Simulation summary

compound & space group & method & formation energy [eV/atom] & experiment \\
\hline
AgGe2BO6 & C2/c & r2SCAN & -1.71 & - \\
CsCuHgCl4 & P21/m & r2SCAN+rVV10 & -1.24 & - \\
α-lithium alanate & - & r2SCAN & -0.20 & formation enthalpy -28.5 kcal/mol (298 K) \\
Pd15PtIn4 & P4/mmm & r2SCAN & -0.39 & - \\
Co13Ni2 & P-1 & r2SCAN & 0.01 & - \\
CaZr2IrO8 & Cmmm & r2SCAN & -2.60 & - \\
SrCrN3 & P21/m, #11 & r2SCAN & -0.72 & - \\
Cu4GeP10 & R3m, #160 & r2SCAN & -0.14 & - \\
La2FePdGe4 & Amm2 & r2SCAN & -0.71 & - \\
Sn5Ge3Br16 & Cm, #8 & r2SCAN+rVV10 & -0.69 & - \\
Ni6CuSb & P-6m2 & r2SCAN & 0.00 & - \\
Y3Ag3Ge2Si & P-62m, #189 & r2SCAN & -0.70 & - \\
V4SiSb2 & I4/mcm, #140 & r2SCAN & -0.40 & - \\
LaMoBO6 & P21/c, #14 & r2SCAN & -2.83 & - \\
NpVF6 & Fm-3m, #225 & r2SCAN+U & -3.60 & - \\
LiMn(PO4)(OH) & P-1 & r2SCAN+U & -2.22 & - \\